Simulation summary

1. Hf₆C₂N₃ [P3̄1m]: r2SCAN modulus of elasticity in shear 146 GPa, E 362 GPa
2. InCaI₃ [Cmcm]: r2SCAN+rVV10 modulus of elasticity in shear 8 GPa, E 22 GPa
3. sodium iron double tungstate [P2/c]: r2SCAN+U modulus of elasticity in shear 50 GPa, E 129 GPa
4. Sr7Cu16FeO24 [Cm]: r2SCAN+U modulus of elasticity in shear 48 GPa, E 124 GPa
5. BiCo₈O₁₆P₃F₄ [P1]: r2SCAN+U modulus of elasticity in shear 36 GPa, E 99 GPa
6. GaCuPt₆ [Fm3̄m]: r2SCAN modulus of elasticity in shear 69 GPa, E 189 GPa
7. Ag₂SiSe₃ [Cmc2₁]: r2SCAN modulus of elasticity in shear 13 GPa, E 36 GPa
8. Cd31MoSe32 [Pm-3m]: r2SCAN modulus of elasticity in shear 33 GPa, E 84 GPa
9. Ni₃Zn₄CdMg₂₄O₃₂ [I4/mmm]: r2SCAN+U modulus of elasticity in shear 119 GPa, E 290 GPa
10. SnMgLi₂S₄ [Pmn2₁]: r2SCAN modulus of elasticity in shear 17 GPa, E 45 GPa
11. stannite MnCu₂GeSe₄: r2SCAN modulus of elasticity in shear 24 GPa, E 65 GPa
12. Y₄CO₃ [P2/c]: r2SCAN modulus of elasticity in shear 100 GPa, E 245 GPa
13. Zn₂CdTe₃ [Cc]: r2SCAN+rVV10 modulus of elasticity in shear 20 GPa, E 54 GPa
14. Sc2Ti3Si4 [Pnma]: r2SCAN modulus of elasticity in shear 85 GPa, E 208 GPa
15. Al₂MgLa₃ [P3̄m1]: r2SCAN modulus of elasticity in shear 28 GPa, E 69 GPa
16. TiTeSe [P3m1]: r2SCAN+rVV10 modulus of elasticity in shear 22 GPa, E 53 GPa
17. Hf3Zr9O4 [R32]: r2SCAN modulus of elasticity in shear 71 GPa, E 182 GPa
18. Zr₄BiTe₃ [P6̄m2]: r2SCAN modulus of elasticity in shear 62 GPa, E 152 GPa
19. Pd₂BiTe₃ [P3̄m1]: r2SCAN+rVV10 modulus of elasticity in shear 23 GPa, E 62 GPa
20. Ta₂Ti₃C₄ [C2/m]: r2SCAN modulus of elasticity in shear 155 GPa, E 381 GPa
21. CrTi₇C₁₆O₄₈ [P1̄]: r2SCAN modulus of elasticity in shear 29 GPa, E 70 GPa
22. YNi9Zn2 [P4/mbm]: r2SCAN modulus of elasticity in shear 69 GPa, E 182 GPa
23. Y3Pd5 [P-62m]: r2SCAN modulus of elasticity in shear 29 GPa, E 81 GPa
24. MoHfSi [Pnma]: r2SCAN modulus of elasticity in shear 113 GPa, E 286 GPa